{"compound": "MoGeSi", "space_group": "I4mm", "system": "Mn substituting for Mo, 1 in 9", "method": "DFT (PBE)", "electronic density of states near the Fermi level (within about 0.4 eV) [states/eV per atom]": 0.236, "spin polarization near the Fermi level [%]": 15.54, "total magnetization of the cell [μB]": 0.786, "maximum site-projected spin moment [μB]": 0.818}